Q³ α-cristobalite SiO₂(101) surface (4.9 SiOH nm⁻²), band of the O-H stretch of hydrogen-bonded OH bonded to Hf (one mode per cell) at the reacting site after the step O-Hf(C5H5)2Cl* + H2O → O-Hf(C5H5)2(OH)* + HCl (earlier: HfCp2Cl2 binds at O-H and loses Cl as HCl), in-plane cell area of 1.6 nm² / r²SCAN+rVV10 (remark: such values missed their lab check in r2SCAN+rVV10; the product may have lower forms) / harmonic vibrational frequency 3705 cm^-1 / harmonic wavenumber with deuterium substituted for hydrogen 2697 cm^-1
hydroxylated α-Al₂O₃(0001) with a bridging OH density of 15.3 nm⁻², band of the bend of OH bonded to two Al (the 2nd highest in wavenumber of 3 such; 5 modes per cell) at the reacting site after the step O-H* + (O)2MoF4* → (O)3MoF3* + HF (earlier: MoF6 binds at O-H and loses F as HF, then the grafted group loses F as HF to another O-H), in-plane cell area of 1.4 nm² / rev-vdW-DF2 (remark: such values missed their lab check in r2SCAN+rVV10; the product may have lower forms) / intensity-weighted band centre (harmonic) 892 cm^-1